compound, space group, case, method, remark, ⁹¹Zr quadrupole coupling constant C_Q [MHz]
monoclinic ZrO2, P21/c, "N on O's site next to Y on Zr's site, charge -1, spin 1/2, on the O site with 4 Zr at a mean 2.21 Å, about C1 symmetry, nucleus: Zr with 6 O at 2.07 to 2.25 Å and 1 N at 2.25 Å, 2.25 Å from the atom with the most spin", PBEsol on HSE06 geometries, "this charge is never the stable one; the sign means little, as η is near 1", -21.4
hafnium zirconate, Pc, "H_i-Sc_Hf, polar orthorhombic phase, Hf and Zr in alternate (001) planes, charge -1, spin 1/2, about C1 symmetry, nucleus: Zr with 7 O at 2.04 to 2.29 Å, 3.55 Å from the atom with the most spin", DD-PBE0 on HSE06 geometries, not checked against measurements; this charge is never the stable one, 20.7